DFT results

| Compound | Functional | Result |
|---|---|---|
| P63/mmc WS2(0001) on F-43m ZnSe(110) | r2SCAN+rVV10 with HSE06 band edges | VBO (WS2 relative to ZnSe) 0.616 eV; CBO (WS2 relative to ZnSe) -0.221 eV |
| P2_1/c La2Si2O7(011)/P-4m2 AlGaAs2(112) [zincblende (110)] heterojunction | r2SCAN+rVV10 with HSE06 band edges | VBO (La2Si2O7 relative to AlGaAs2) -2.67 eV; CBO (La2Si2O7 relative to AlGaAs2) 2.53 eV |
| I-42m Ag2ZnSnS4(001)/F-43m SiGe(110) heterojunction | r2SCAN+rVV10 with HSE06 band edges | VBO (Ag2ZnSnS4 relative to SiGe) -0.286 eV; CBO (Ag2ZnSnS4 relative to SiGe) 0.0312 eV |
| Pca2_1 PtGeSe(010)/F-43m TiCoSb(110) heterojunction, lattice match 2 | r2SCAN+rVV10 with HSE06 band edges | VBO (PtGeSe relative to TiCoSb) 0.107 eV; CBO (PtGeSe relative to TiCoSb) -0.396 eV |
| R-3c ScBO3(10-11)/P2/c ScNbO4(010) heterojunction | r2SCAN+rVV10 with HSE06 band edges | VBO (ScBO3 relative to ScNbO4) -0.0130 eV; CBO (ScBO3 relative to ScNbO4) 1.17 eV |
| Pm-3m BaZrO3(110)/I-42m Cu2ZnGeS4(110) heterojunction | r2SCAN+rVV10 with HSE06 band edges | VBO (BaZrO3 relative to Cu2ZnGeS4) -2.26 eV; CBO (BaZrO3 relative to Cu2ZnGeS4) 0.755 eV |
| P2_1/c HfO2(10-1)/P2_1/c La2SiO5(100) heterojunction, lattice match 2 | r2SCAN+rVV10 with HSE06 band edges | VBO (HfO2 relative to La2SiO5) -0.0344 eV; CBO (HfO2 relative to La2SiO5) -0.611 eV |
| F-43m AlSb(110)/R-3c LaAlO3(11-20) heterojunction | r2SCAN+rVV10 with HSE06 band edges | VBO (AlSb relative to LaAlO3) 3.74 eV; CBO (AlSb relative to LaAlO3) 0.0477 eV |